compound; space group; case; functional; remark; top zone-centre optical mode [cm^-1]
Y2AgAuTe; P-6m2, no. 187; at a pressure of 3 GPa; HSE06; without LO-TO splitting; 202
barium platinate; Cmcm, no. 63; -; PBEsol; without LO-TO splitting; 577